Simulation summary

We ran HSE06 at r2SCAN's lattice on P on Si's site next to Sn on Si's site in alpha-quartz SiO2 [P3221] (charge 0, C1 symmetry) and found that its mean P–O distance (defect P to 4 O neighbours) is 1.530 Å.

When a C atom (bonded to H and 2 C, and to Ge of the surface; one of 2 alike) of intact adsorbed benzene on unpassivated germanium (100) in the p(2×2) tilted-dimer structure (coverage = 0.78/nm2) is calculated with r2SCAN ΔSCF on r2SCAN+rVV10 geometries, the BE(C 1s) relative to E_vac of the surface prior to adsorption (single-line experimental calibration) is 289.02 eV.

When Ar in an interstitial position in rhombohedral perovskite lanthanum aluminate is calculated with DD-RSH-CAM (remark: the carriers may be the host's own; a lower state may be missing; this method missed its lab check), the max. stable charge state q is 2 e and the minimum stable charge state is 0.00 e.

We ran transition-state theory on HSE06-D3(BJ)//r2SCAN+rVV10 on the reaction Zn(C2H5)2(g) → ZnC2H5* + C2H5* (dissociative adsorption; ZnC2H5 goes to the As atom and C2H5 to the In atom) at two bonded surface atoms (bare In and bare As) on bare InAs(110) (1.57 nm² supercell) (remark: r2SCAN+rVV10 missed its lab check on barriers) and found that its log10 of the surface reaction rate constant in s⁻¹, starting from the adsorbed state, at 400 °C is 9.5, its log10 of the surface reaction rate constant in s⁻¹, starting from the adsorbed state, at 550 °C is 10.0 and its log10 of the surface reaction rate constant in s⁻¹, starting from the adsorbed state, at 700 °C is 10.3.